Computed values

According to r2SCAN, Zr2VB6 (P6/mmm) has a shear modulus of 228 GPa, a Young's modulus E of 521 GPa, a ν of 0.14, a crystallographic density D_x of 5.74 g/cc, a bulk modulus B of 242 GPa and a universal elastic anisotropy index of 0.14.
At the r2SCAN level, Cu₃Sc₂ (#43) shows a shear modulus of 22.6 GPa, a Young's modulus E of 63.0 GPa, a ν of 0.40, a crystallographic density D_x of 5.77 g/cc, a bulk modulus B of 101 GPa and a universal elastic anisotropy index of 0.37.
According to r2SCAN, CN₃Sn₄Zr₈ (#164) has a shear modulus of 80.1 GPa, a Young's modulus E of 203 GPa, a ν of 0.27, a crystallographic density D_x of 7.47 g/cc, a bulk modulus B of 145 GPa and a universal elastic anisotropy index of 0.10.
At the r2SCAN level, CaFeP₂Rh (#119) shows a shear modulus of 65.2 GPa, a Young's modulus E of 159 GPa, a ν of 0.22, a crystallographic density D_x of 5.58 g/cc, a bulk modulus B of 89.2 GPa and a universal elastic anisotropy index of 0.46.
According to r2SCAN, AgFMoO₃ (#11) has a shear modulus of 15.9 GPa, a Young's modulus E of 44.4 GPa, a ν of 0.40, a crystallographic density D_x of 5.32 g/cc, a bulk modulus B of 63.9 GPa and a universal elastic anisotropy index of 12.
At the r2SCAN level, GaNb (#63) shows a shear modulus of 78.5 GPa, a Young's modulus E of 204 GPa, a ν of 0.30, a crystallographic density D_x of 8.20 g/cc, a bulk modulus B of 168 GPa and a universal elastic anisotropy index of 1.2.
According to r2SCAN+rVV10, KAuSe2 (P4/mbm) has a shear modulus of 14.1 GPa, a Young's modulus E of 36.4 GPa, a ν of 0.29, a crystallographic density D_x of 6.09 g/cc, a bulk modulus B of 25.8 GPa and a universal elastic anisotropy index of 1.4.
According to r2SCAN+U, Bi₂CrO₆Zn (#1) has a shear modulus of 35.1 GPa, a Young's modulus E of 92.1 GPa, a ν of 0.31, a crystallographic density D_x of 8.23 g/cc, a bulk modulus B of 62.5 GPa and a universal elastic anisotropy index of 3.6.
According to r2SCAN+rVV10, I₁₂NiSc₇ (#148) has a shear modulus of 17.6 GPa, a Young's modulus E of 42.6 GPa, a ν of 0.21, a crystallographic density D_x of 4.92 g/cc, a bulk modulus B of 24.6 GPa and a universal elastic anisotropy index of 0.10.
At the r2SCAN level, Ba₄FPt (#63) shows a shear modulus of 8.3 GPa, a Young's modulus E of 21.5 GPa, a ν of 0.30, a crystallographic density D_x of 4.68 g/cc, a bulk modulus B of 17.5 GPa and a universal elastic anisotropy index of 0.94.
At the r2SCAN level, AgSr₂Zn (#11) shows a shear modulus of 11.4 GPa, a Young's modulus E of 30.0 GPa, a ν of 0.32, a crystallographic density D_x of 4.57 g/cc, a bulk modulus B of 27.3 GPa and a universal elastic anisotropy index of 0.50.
According to r2SCAN, Hf4Co2IrCu (R-3m) has a shear modulus of 74.5 GPa, a Young's modulus E of 194 GPa, a ν of 0.30, a crystallographic density D_x of 13.7 g/cc, a bulk modulus B of 164 GPa and a universal elastic anisotropy index of 0.09.